{"compound": "cyclo[CCCHCHCHCH]* → CCHCHCHCHC* on Ir(100)", "method": "r²SCAN+rVV10//rev-vdW-DF2", "remark": "not checked against measurements", "ΔE of reaction with adsorbates at infinite separation [eV]": 0.23}
{"compound": "elementary step CH2CNCH2* → CH2NCCH* + H* on the Al/Cu-terminated η2-CuAl(001) surface, with cell axes ordered b < c < a", "method": "RPBE//rev-vdW-DF2", "remark": "not checked against measurements", "ΔE of reaction with adsorbates at infinite separation [eV]": 0.34}
{"compound": "RuCl2* + H* → RuCl* + HCl* step on the (110) surface of RuAl with mixed Al/Ru termination", "method": "rev-vdW-DF2", "remark": "this method puts whole depositions too far uphill", "ΔE of reaction with adsorbates at infinite separation [eV]": 1.39}
{"compound": "bare p(2×2) reconstruction of Ge(100), dimers buckled", "system": "reaction InMe3 → InMe2* + Me* (dissociative adsorption), surface cell area 1.28 nm²", "method": "HSE06-D3(BJ)//r²SCAN+rVV10", "remark": "not checked against measurements", "reaction energy relative to the separated reactants [eV]": -2.52, "E_rxn at the most stable site found (product vs. separated reactants) [eV]": -2.54}
{"compound": "bond scission of adsorbed CF2 that gives CF* and F* on platinum (111)", "method": "r²SCAN+rVV10//rev-vdW-DF2", "remark": "not checked against measurements", "ΔE of reaction with adsorbates at infinite separation [eV]": -0.07}
{"compound": "the reaction CHCNH* → CHCN* + H* on Al/Cu-terminated θ-CuAl2(101)", "method": "r²SCAN+rVV10//rev-vdW-DF2", "remark": "not checked against measurements", "ΔE of reaction with adsorbates at infinite separation [eV]": -0.26}
{"compound": "α-Al2O3(0001) hydroxylated to 15.3 bridging OH/nm²", "system": "reaction O-H* + SiF4 → O-SiF3* + HF (first ligand exchange), 1.37 nm² surface cell", "method": "HSE06-D3(BJ)//r²SCAN+rVV10", "remark": "not checked against measurements", "overall reaction energy ΔE (isolated reactants → isolated products) [eV]": -0.17, "ΔE_rxn (separated reactants → separated products, best site found) [eV]": -0.34, "ΔE_rxn from separated reactants to products still adsorbed on the surface [eV]": -0.87, "desorption energy of the gaseous byproduct [eV]": 0.71}
{"compound": "bare AlN(10-10)", "system": "etch step *Al + *NH2 + HBr(g) → *Al-Br + NH3(g) (HBr turning NH2 into NH3; once the site has reacted with 2 HBr), 0.93 nm² cell", "method": "r²SCAN+rVV10", "remark": "not checked against measurements; other bonds change too", "reaction energy ΔE at the most favourable site found (isolated reactants to isolated products) [eV]": 0.66}
{"compound": "decomposition of chemisorbed or physisorbed SiI3N(CH3)2 to surface-bound SiI2N(CH3)2 and I on Si/Ti-terminated Ti5Si3(0001)", "method": "optB88-vdW//rev-vdW-DF2", "remark": "not checked against measurements; the program warned about an electronic state", "ΔE of reaction with adsorbates at infinite separation [eV]": -3.80}
{"compound": "SiHI2* → SiI2* + H* on the Mo/Si-terminated (110) surface of tetragonal MoSi2", "method": "RPBE//rev-vdW-DF2", "remark": "not checked against measurements", "ΔE of reaction with adsorbates at infinite separation [eV]": 0.33}
{"compound": "decomposition of chemisorbed or physisorbed CH3CCC(CH3)O to surface-bound CH3CCCCH3 and O on Co/Si-terminated CoSi2(110)", "method": "optB88-vdW//rev-vdW-DF2", "remark": "not checked against measurements", "ΔE of reaction with adsorbates at infinite separation [eV]": -0.82}
{"compound": "reaction Rh(hfac)(CO)2* + O* → Rh(CF3C(O)CC(CF3)O)(CO)2* + OH* on Rh(100)", "system": "hfac: hexafluoroacetylacetonate", "method": "r²SCAN+rVV10//rev-vdW-DF2", "remark": "this method puts whole depositions too far uphill", "ΔE of reaction with adsorbates at infinite separation [eV]": 0.31}